Calculated properties

* Zn2Be2STe3 in Cm, no. 8, (001)-plane biaxial strain: +2%: AM05 theoretical direct band gap 1.454 eV
* K2PdH4 in I4/mmm: HSE06@PBE theoretical direct band gap 3.983 eV
* ZrHfN2Cl2, 2D slab: DFT-HSE06 theoretical direct band gap 3.424 eV
* ordered AlP0.5As0.5 in P-4m2, no. 115: GW (G0W0 from PBE) theoretical direct band gap 2.119 eV